Calculated properties

compound; space group; system; method; remark; result; expt.
a free-standing (011) film of 8 cation layers cut from polar orthorhombic (Pca21) Hf0.5Zr0.5O2; -; polar axis c, Hf and Zr in alternate planes, at -3% biaxial strain, with 1 × (OH⁻ added on the positive face and H⁺ added on the negative face) per 35 Å² cell; LDA on r²SCAN+rVV10 geometries; "not checked against measurements; it may have no barrier to the lower form; only metastable"; "surface formation energy (mean of both faces, relative to the equally strained crystal and free H2O at 0 K) 1.25 J/m²; excess energy over unstrained bulk monoclinic (P21/c) and gas-phase H2O at 0 K 419.7 meV per cation"; -
a free-standing (110) film of 8 cation layers cut from cubic (fluorite, Fm-3m) CeO2; -; with 1 × (3 O replaced by 2 N) on each face per 42 Å² cell; r²SCAN+rVV10; not checked against measurements; "surface formation energy (mean of both faces, relative to the crystal and free NH3 and H2O at 0 K) 3.51 J/m²; energy relative to the bulk cubic (fluorite, Fm-3m) phase and free NH3 and H2O at 0 K 1139.7 meV per cation; ΔE_rxn for the bare film reacting with NH3 to release H2O, per 3 O exchanged for 2 N (negative = exothermic) 5.388 eV; unsigned vacuum potential jump ΔV_vac between opposite faces 0.00 eV; ionisation potential shift relative to the clean slab (measured from the bulk valence band maximum, averaged over the two faces) -0.68 eV"; -
slab model of the monoclinic ZrO2 (101) surface (P21/c, free-standing, 8 cation layers); -; 42 Å² surface cell, 3 H2O added to each of the top and bottom faces; PBEsol on r²SCAN+rVV10 geometries; the same calculation in r2SCAN+rVV10 missed its lab check; "surface formation energy (mean of both faces, relative to the crystal and free H2O at 0 K) -0.04 J/m²; ΔE_ads per H2O vs. the bare slab (exothermic if negative) -1.422 eV"; -
slab model of the monoclinic HfO2 (111) surface (P21/c, free-standing, 3 cation layers); -; 4 × (O → 2 F) per face per cell, cell area 49 Å²; HSE06 on r²SCAN+rVV10 geometries; not checked against measurements; "surface formation energy (mean of both faces, relative to the crystal and free HF and H2O at 0 K) -0.69 J/m²; formation energy relative to bulk monoclinic P21/c and gas-phase HF and H2O at 0 K -350.8 meV per cation; substitution energy per O replaced with 2 F, relative to the clean slab, with HF as reactant and H2O as by-product (negative if exothermic) -1.535 eV; ionisation potential shift relative to the clean slab (measured from the bulk valence band maximum, averaged over the two faces) 2.85 eV"; -
Ir; Fm-3m, cubic; (11 9 -1) face, off-cut from (110), not reconstructed; r²SCAN+rVV10 on rescaled PBEsol geometries; not checked against measurements; surface formation energy 3.57 J/m²; -
substrate-free (11-20) slab of 8 cation planes cut from hexagonal La2O3 (space group P-3m1); -; top and bottom surfaces each with 2 HF added per 41 Å², Miller indices of the 3.9 × 3.9 × 6.1 Å cell; r²SCAN+rVV10; not checked against measurements; "surface formation energy (mean of both faces, relative to the crystal and free HF at 0 K) -0.74 J/m²; energy referenced to the bulk hexagonal (P-3m1) phase and gaseous HF at 0 K -239.4 meV per cation; ΔE_ads per HF vs. the bare slab (exothermic if negative) -2.655 eV"; -
(30-34)-oriented Co surface; P6_3/mmc, hexagonal; miscut from (10-11), no reconstruction, short first interlayer spacing on the terrace, lowest-energy step-edge termination (PBEsol), minimum coordination number 7 at Co; DFT (PBEsol); not checked against measurements; surface formation energy 2.94 J/m²; Co (Fm-3m): mean surface energy = 1.95 J/m² (solid at melting point)